| Formula | Symmetry | Functional | V_zz at the Mg nucleus [×10²¹ V/m²] | Asymmetry parameter η of the Mg EFG tensor | Absolute value of the nuclear quadrupole coupling constant of magnesium [MHz] | max. NQR freq. (Mg) [MHz] |
|---|---|---|---|---|---|---|
| Mg-Pt-Al compound MgPtAl3 | P2_1/m | r2SCAN meta-GGA | 2.12 | 0.60 | 10.2 | 2.88 |